Computed values

Q: What does r²SCAN+rVV10 give for adsorbed N<sub>2</sub> on the hydroxylated (001) surface of monoclinic HfO<sub>2</sub>, with 7.6 bridging OH groups per nm² (non-dissociative adsorption, θ = 0.95 nm⁻²)?
A: The surface preparation energy (distortion to the adsorption geometry) is 0.04 eV, the adsorbate distortion energy is 0.00 eV, the adsorbate-surface interaction energy E<sub>int</sub> at the adsorbed geometry is -0.29 eV, the non-local van der Waals contribution to the adsorption energy is -0.14 eV, the zero-point energy change upon adsorption (ΔZPE) is 0.03 eV and the highest harmonic wavenumber of the adsorbate is 2424 cm-1.